Computed values

kesterite Ag₂ZnSiS₄ was studied in r2SCAN meta-GGA, where its volume equals 20.8 Å³/atom.
Vac_V⁰ in palmierite-type Ba₃V₂O₈ (vanadium-rich environment) was studied in r2SCAN meta-GGA, where its defect formation energy equals 13.29 eV.